Within binary-encounter-Bethe (BEB) theory on Hartree-Fock orbitals with an ωB97M-V threshold, gaseous RhI2 (name: rhodium diiodide) (remark: not checked against measurements; Hartree-Fock's electronic state may differ from DFT's; a ground state's spin is unsure) is found to have an electron-impact TICS at 70 eV of 14.6 Å², an electron-impact TICS at 100 eV of 13.6 Å², an electron-impact TICS at 200 eV of 10.2 Å², an electron-impact TICS at 500 eV of 5.80 Å² and an electron-impact TICS at 1000 eV of 3.48 Å².